Computed values

Ba$_{2}$CrF$_{6}$ [P$\bar{1}$] was studied in r²SCAN+U, where its density equals 5.25 g/cm³. Within DFT (PBE), ZrC [P6$_{3}$/mmc] is found to have a magnetic moment of 0.00 μB per atom. Ba$_{2}$IF$_{3}$ [P$\bar{3}$m1] was studied in r²SCAN+rVV10, where its volume equals 23.2 Å³ per atom. YAlF$_{6}$ [Fm$\bar{3}$m] was studied in DFT (r2SCAN), where its volume equals 15.7 Å³ per atom. Ni$_{2}$CoGa [P4/mmm] was studied in DFT (r2SCAN), where its formation energy equals -0.19 eV per atom. Cs$_{2}$La$_{3}$YCl$_{14}$ [Cmcm] was studied in r²SCAN+rVV10, where its density equals 3.61 g/cm³, its energy above competing phases equals 48 meV/atom and its cohesive energy equals 4.56 eV/atom. NiBeAl [Pnma] was studied in DFT (r2SCAN), where its magnetic moment equals 0.00 μB per atom. Within DFT (r2SCAN), Na4CuNiS4 [P-1] is found to have a magnetic moment of 0.00 μB per atom.